DFT results

m-hafnia, (W(Hf) + Lu(Hf)) complex, charge -1, spin 1, about C1 symmetry, nucleus: Lu with 7 O at 2.15 to 2.35 Å, part of the defect, 3.3 Å from the atom with the most spin / r2SCAN on HSE06 geometries (remark: the isotropic part lacks core polarization) / A_iso(¹⁷⁵Lu) 11.3 MHz / anisotropic ¹⁷⁵Lu hyperfine constant b (A∥ = a + 2b) 0.54 MHz